{"formula": "BeNi7Sn8(BO3)16", "sg": "R-3", "xc": "r2SCAN+U", "remark": "the magnetic order is undecided", "net moment [μB/atom]": 0.0}
{"formula": "europium(II) metaborate", "sg": "Pbcn", "xc": "r2SCAN", "remark": "the magnetic order is undecided", "net moment [μB/atom]": 1.0}
{"formula": "PtCuAl4", "sg": "P4/mmm", "xc": "r2SCAN", "net moment [μB/atom]": 0.0}
{"formula": "Li4Mo3O8", "sg": "C2", "xc": "r2SCAN+U", "net moment [μB/atom]": 0.0}
{"formula": "KNa3Ga4Te6", "sg": "C2/m", "xc": "r2SCAN+rVV10", "net moment [μB/atom]": 0.0}
{"formula": "D022 HfAl3", "sg": "I4/mmm", "xc": "r2SCAN", "net moment [μB/atom]": 0.0}
{"formula": "AgZnInTe3", "sg": "I-42d", "xc": "HSE06", "net moment [μB/atom]": 0.0}
{"formula": "TbBiV2O8", "sg": "I-4m2", "xc": "r2SCANh", "remark": "4f moments left out", "net moment [μB/atom]": 0.0}
{"formula": "CaHf2OsIr2", "sg": "P-3m1", "xc": "r2SCAN", "net moment [μB/atom]": 0.0}
{"formula": "La2FeCrO6", "sg": "P21/c", "xc": "HSE06", "net moment [μB/atom]": 0.2}
{"formula": "LaPt2Al2", "sg": "P4/nmm", "xc": "r2SCAN", "net moment [μB/atom]": 0.0}
{"formula": "Zr3CoGe2", "sg": "Pnma", "xc": "r2SCAN", "net moment [μB/atom]": 0.0}